DFT results

| Compound | System | Theory | Result |
|---|---|---|---|
| the third transition state in the aqueous cleavage of the Ti-N bond of TiF3-NHTi(OH)3 (a cluster model of the oxidised surface of a nitride of Ti) by HF with H3O⁺ | 3 further explicit waters, etchant at 1 mol/L, its parts already together, a path on which the metal first binds the new group; at this point: Ti-N breaks and H transfer | ωB97M-V/SMD//B3LYP-D4 | Ti-N Wiberg bond order (bond to the leaving group) 0.09; q$_{IAO}$(central Ti) 1.66 e; IAO charge on the leaving N -0.82 e |
| first transition state in the aqueous cleavage of the Ti-N bond of Ti(OH)3-NH2 (a cluster model of the oxidised surface of a nitride of Ti) by HO2⁻ (keeping its O-O bond) | 3 further explicit waters, etchant at 1 mol/L, a path on which the metal first binds the new group; at this point: Ti-O forms and 2 H transfers | ωB97M-V/SMD//B3LYP-D4 | Ti-N Wiberg bond order (bond to the leaving group) 0.33; q$_{IAO}$(central Ti) 1.36 e; IAO charge on the leaving N -0.79 e; forming-bond Ti–O Wiberg index 0.15 |
| first transition state in the aqueous cleavage of the Ti-N bond of TiF3-NH2 (a cluster model of the oxidised surface of a nitride of Ti) by HO2⁻ (keeping its O-O bond) | 3 further explicit waters, etchant at 1 mol/L, a path on which the metal first binds the new group; at this point: Ti-O forms | ωB97M-V/SMD//B3LYP-D4 | Ti-N Wiberg bond order (bond to the leaving group) 0.34; q$_{IAO}$(central Ti) 1.50 e; IAO charge on the leaving N -0.79 e; forming-bond Ti–O Wiberg index 0.08 |
| reaction intermediate of aqueous Ti–N bond cleavage by H$_{3}$PO$_{4}$ in TiF$_{3}$-NHTi(OH)$_{3}$, a molecular cluster representing the oxidized surface of Ti nitride | 3 further explicit waters, etchant at 1 mol/L, a path on which the metal first binds the new group; at this point: with the bond whole and a new group other than water on the metal | ωB97M-V/SMD//B3LYP-D4 | Ti-N Wiberg bond order (bond to the leaving group) 0.62; q$_{IAO}$(central Ti) 1.61 e; IAO charge on the leaving N -0.90 e |